Compound	Space group	System	Functional	Remark	Result
gaseous RuHF2	-	name: difluorohydridoruthenium	r2SCAN-D4//ωB97X-D3(BJ)	not checked against measurements	vertical ionization energy 10.42 eV; adiabatic ionization energy 10.33 eV; vertical electron affinity 1.72 eV; adiabatic electron affinity 1.82 eV; anion vertical detachment energy 1.95 eV
SiO2/Si(110)	-	O atom (bonded to 1 H at 0.96 Å and 1 Si at 1.61 Å with an angle of 123°; 5.7 Å into the amorphous SiO2 from the interface) in a stack	HSE06	one small model of the interface	intrinsic-atomic-orbital (IAO) charge of O (ground state) -0.86 e
wurtzite AlN with Ca on 4.17% of the cation sites and Ta on 2.08% of the cation sites	-	stress-free, one quasi-random Al45Ca2TaN48 cell	LDA	-	static permittivity perpendicular to c (at fixed strain) 8.49; static permittivity along c (at fixed strain) 10.26
antiparallel-stacked PtSe2 bilayer in the AbC AcB configuration	-	anions in capital letters, lowest plane first, gate-doped equally from both sides, carrier distribution at 300 K, atoms not allowed to move	r2SCAN+rVV10	not checked against measurements	share of the carriers on layer 1 from the bottom with 0.3×10¹³ electrons per cm² 0.45; share of the carriers on layer 2 from the bottom with 0.3×10¹³ electrons per cm² 0.55; share of the carriers on layer 1 from the bottom with 1×10¹³ electrons per cm² 0.45; share of the carriers on layer 2 from the bottom with 1×10¹³ electrons per cm² 0.55; share of the carriers on layer 1 from the bottom with 3×10¹³ electrons per cm² 0.45; share of the carriers on layer 2 from the bottom with 3×10¹³ electrons per cm² 0.55
InP	-	barium replacing indium, μi = μi(pure element) for every species	HSE06	not converged with the cell's size; not checked against measurements	formation energy with Fermi level at valence band top (charge +1) 0.78 eV
AlRu	No. 221	niobium replacing ruthenium	RPBE	not checked against measurements	formation energy relative to that of Nb's most stable site (extreme Ru-rich limit, where a native defect costs no energy) 2.77 eV; formation energy relative to that of Nb's most stable site (extreme Al-rich limit, where a native defect costs no energy) 0.69 eV; formation energy relative to that of Nb's most stable site (chemical potentials midway between their two extremes) 1.73 eV
CCHCH(C)O* → CCHO* + CHC* on Ir(211)	-	-	r2SCAN+rVV10//rev-vdW-DF2	not checked against measurements	reaction energy (each species adsorbed separately) -1.05 eV
Hf-doped InGaZnO4 (R3m, 25% of Zn sites substituted, 3.1×10²¹ cm⁻³)	-	crystal with Ga and Zn in separate layers, periodic array of neutral dopants, at the undoped r2SCAN lattice, site symmetry 3m	r2SCAN	not checked against measurements	mean nearest-neighbor distance of Hf 2.028 Å; shortest nearest-neighbor distance of Hf 1.962 Å; longest nearest-neighbor distance of Hf 2.283 Å; displacement of Hf from the lattice site 0.06 Å; mean nearest-neighbor distance of the replaced atom in the undoped host 1.987 Å